| compound | system | functional | remark | E_seg at the most stable site (reference: most stable site in bulk Ru, negative = bound) [eV] |
|---|---|---|---|---|
| Si at the (11-22)[1-100] symmetric tilt grain boundary in hcp Ru | 1.06 solute atoms per nm² | r²SCAN | this method missed its lab check | -0.33 |